Simulation summary

We ran GFN1-xTB (tight binding) on a chlorine-for-selenium substitution (ClSe) (site 1 of 4) in 4H-NbSe2 (space group P-6m2, no. 187) (1 in 24) (remark: doubtful: it relaxed to a cell whose proportions differ from the given one's by over 8%) and found that its density of states within about 0.4 eV of the Fermi energy is 1.090 states/eV per atom. We ran TASK on a neutral Ti vacancy (next to 4 C and 2 N) in Ti5CN4 (space group I4/mmm) (50-atom cell) and found that its density of states within about 0.4 eV of the Fermi energy is 0.323 states/eV per atom. When a platinum-for-cobalt substitution (PtCo) (3-fold site) in AgAl4Co2 (space group R3m, no. 160) (1 in 8) is calculated with r2SCAN meta-GGA, the density of states within about 0.4 eV of the Fermi energy is 0.459 states/eV per atom, the spin polarisation of the electronic states near the Fermi level is -28.13 %, the total spin moment m_s of the cell is 7.513 μ_B and the maximum local spin moment is 1.535 μ_B. We ran r2SCAN meta-GGA on a neutral chlorine vacancy defect (VCl) in AmClO (space group P4/nmm, no. 129) (24-atom cell) (remark: doubtful) and found that its density of states within about 0.4 eV of the Fermi energy is 0.767 states/eV per atom and its spin polarisation of the electronic states near the Fermi level is 100 %. We ran DFT (PBEsol) on a neutral indium antisite on the scandium site (InSc) in In3Ru2Sc3 (space group P31m, no. 157) (24-atom cell) and found that its density of states within about 0.4 eV of the Fermi energy is 0.678 states/eV per atom. When a neutral nitrogen vacancy defect (VN) in Ca4NPd2 (space group I4/mmm, no. 139) (35-atom cell) is calculated with r2SCAN meta-GGA, the density of states within about 0.4 eV of the Fermi energy is 0.450 states/eV per atom. We ran HISS on a neutral C vacancy (site 8 of 8) in W3Si5C8 (space group Pm) (64-atom cell) and found that its density of states within about 0.4 eV of the Fermi energy is 0.202 states/eV per atom. When an yttrium-for-strontium substitution (YSr) in AsRhSr (space group P63/mmc, no. 194) (1 in 8) is calculated with DFT (PBEsol), the density of states within about 0.4 eV of the Fermi energy is 0.748 states/eV per atom.